Simulation summary

At the LDA (VWN) level, LiCuO2 in No. 156 (remark: doubtful: it includes the strain energy of another functional's geometry) shows an energy per atom referenced to the C2/m structure of 152.2 meV/atom.